Calculated properties

[r2SCAN] tetragonal Zr5TaSi4 [P4/m]: rms displacement at 298 K (Zr, c) = 0.061 Å, rms displacement at 298 K (Zr, perpendicular to c) = 0.058 Å, rms displacement at 298 K (Ta, c) = 0.069 Å, rms displacement at 298 K (Ta, perpendicular to c) = 0.053 Å, rms displacement at 298 K (Si, c) = 0.066 Å, rms displacement at 298 K (Si, perpendicular to c) = 0.063 Å
[r2SCAN] tetragonal BeGeP2 [I-42d]: rms displacement at 298 K (Be, c) = 0.087 Å, rms displacement at 298 K (Be, perpendicular to c) = 0.086 Å, rms displacement at 298 K (Ge, c) = 0.073 Å, rms displacement at 298 K (Ge, perpendicular to c) = 0.073 Å, rms displacement at 298 K (P, c) = 0.074 Å, rms displacement at 298 K (P, perpendicular to c) = 0.074 Å
[r2SCAN] triclinic ordered Sr0.5Ca0.5AlSiN3 [P1]: rms displacement at 298 K (N, a) = 0.066 Å, rms displacement at 298 K (N, b) = 0.072 Å, rms displacement at 298 K (N, c) = 0.071 Å
[r2SCAN] fluoborite (Mg3(BO3)F3): rms displacement at 298 K (F, c) = 0.082 Å, rms displacement at 298 K (F, perpendicular to c) = 0.086 Å